First-principles data

A gain peak (mostly the symmetric Sn-H stretch of SnH3 bonded to Si) in the infrared difference spectrum (after less before, reacting groups only, field normal to the surface, 20 cm-1 line width) of the step SnH4(g) → SnH3* + H* (at two bonded surface atoms (bare Si and bare Si)) on otherwise H-saturated Si(110) surface (lateral cell size 1.3 nm²) was studied in r²SCAN+rVV10 (remark: not checked against measurements; the product may have lower forms), where its gain in integrated IR intensity per cell, taken as that of one line of matching height equals 61 km/mol.